4H-SiC, pair made of scandium at the silicon position and scandium at the silicon position, 4H polytype, charge -1, spin 1/2, on the quasi-cubic site of Si and the quasi-cubic site of Si, about C1 symmetry, nucleus: Si with 4 C at 1.81 to 1.89 Å, 1.81 Å from the atom with the most spin, mean of 2 alike by HSE06 => Voronoi spin population of the atom 0.002 electrons, integrated s spin density inside the atomic PAW sphere -0.003 electrons, spin-up minus spin-down p occupation in the atom's PAW sphere -0.009 electrons, d-projected spin magnetization within the atom's PAW sphere 0.011 electrons
baddeleyite-type HfO2, interstitial rhodium atom, charge +2, spin 1/2, about Ci symmetry, nucleus: Hf with 7 O at 2.04 to 2.24 Å, 7.03 Å from the atom with the most spin, mean of 2 alike by PBEsol on HSE06 geometries => Voronoi spin population of the atom 0.001 electrons
Hf1 O4 Zr1 in Pc, tantalum at the hafnium position, polar orthorhombic phase, Hf and Zr in alternate (001) planes, charge 0, spin 1/2, about C1 symmetry, nucleus: Zr with 7 O at 2.04 to 2.26 Å, 3.46 Å from the atom with the most spin by HSE06 => Voronoi spin population of the atom 0.007 electrons, integrated s spin density inside the atomic PAW sphere 0.002 electrons, d-projected spin magnetization within the atom's PAW sphere 0.006 electrons